Computed values

When hexagonal Hf₄InGaC₂ [P6̄m2] (spin-orbit: if heavy) is calculated with Ziman's formula (on r2SCAN's electron-phonon coupling, with PBEsol's spin-orbit correction), the rise of the phonon-limited resistivity with temperature at 300 K in r2SCAN, with any correction for spin-orbit coupling is 0.377 % per K. We ran r2SCAN on Rb6Cr7Te10 [Amm2] and found that its formation energy is -0.71 eV per atom. We ran HSE06 on MgGeSe2 [R-3m] and found that its computed band gap is 1.22 eV. We ran r2SCAN on hexagonal Ga₂MoS₂ [P6₃/mmc] and found that its spin polarisation of the current, negative for the minority spin is 0.00 %, its lowest plasma frequency of any direction is 4.12 eV, its highest plasma frequency of any direction is 6.26 eV, its resistivity times mean free path is 13.8 10⁻¹⁶ Ω m², its resistivity times mean free path, along the best axis is 12.4 10⁻¹⁶ Ω m² and its resistivity times mean free path, along the worst axis is 17.9 10⁻¹⁶ Ω m². We ran r2SCAN on tetragonal Re₂Al [I4/mmm] and found that its bulk modulus is 275 GPa. We ran r2SCAN on rhombohedral Ta₂Nb₂V₇Ge [R3̄m] and found that its bulk modulus is 195 GPa. We ran r2SCAN on B1 carborundum (wavelength: 633, thickness: 10) and found that its least plasma energy over polarisations is 2.77 eV, its ratio of the second-greatest to the greatest of the three principal plasma energies is 1, its width of the clear window above the lowest plasmon is 2.56 eV, its reflectance at 633 nm is 24 %, its plasmonic quality −ε1/ε2 at 633 nm is 0.00 and its lightness L* is 58. When cubic SrLa₃Te₄ [Pm3̄m] is calculated with r2SCAN+rVV10, from the optical spectrum, the plasma energy of the free electrons is 4.31 eV. When monoclinic Li₃Hf₅Co₃Ni₂Ge₅ [C2] (temperature: 600, bands: hse06, doping: 21) is calculated with Boltzmann transport at a constant relaxation time (r2SCAN's bands fitted to HSE06's, with spin-orbit coupling), the Seebeck coefficient with 10²¹ electrons per cm³ at 600 K from the bands alone is -127 μV/K, the conductivity mass with 10²¹ electrons per cm³ at 600 K is 1.48 mₑ, the complexity factor with 10²¹ electrons per cm³ at 600 K is 2.1, the peak power factor with electrons at 600 K for 10 fs is 30.8 μW/(cm K²), the peak power factor with electrons at 600 K for 10 fs along the best axis is 48.6 μW/(cm K²) and the ratio of the best axis's peak power factor with electrons at 600 K to the worst axis's at that doping is 2.3. We ran r2SCAN on orthorhombic ZnSc₆S₄ [Cmcm] and found that its ratio of the second-greatest to the greatest of the three principal plasma energies is 0.91, its share of sunlight that a flat surface absorbs is 45 %, its transmittance of daylight through a film 10 nm thick is 47 %, its plasmonic quality −ε1/ε2 at 633 nm is 0.56, its reflectance at 633 nm is 58 % and its contrast of the reflectance between polarisations at 633 nm is 10 points. We ran r2SCAN+U, with HSE06's ε∞ on triclinic Cr₂Ti₂O₇ [P1̄] and found that its static dielectric constant is 27.1. We ran Boltzmann equation in the hybrid HSE06, with Be's mass set to 87.6 on Be5Si2N6 [C222] (temperature: 300, mass of: Be, mass: 87.6) and found that its mean lattice thermal conductivity at 300 K by the Boltzmann equation in HSE06, with one element's mass changed is 48.45 W/(m K), its lattice thermal conductivity in its best direction at 300 K by the Boltzmann equation in HSE06, with one element's mass changed is 50.24 W/(m K), its lattice thermal conductivity in its worst direction at 300 K by the Boltzmann equation in HSE06, with one element's mass changed is 45.71 W/(m K), its ratio of the best direction's lattice thermal conductivity to the worst's at 300 K by the Boltzmann equation in HSE06, with one element's mass changed is 1.10, its mean lattice thermal conductivity with one isotope of each element at 300 K by the Boltzmann equation in HSE06, with one element's mass changed is 48.48 W/(m K) and its mean width of the phonons, as a share of their frequency, at 300 K by the Boltzmann equation in HSE06, with one element's mass changed is 0.67 %.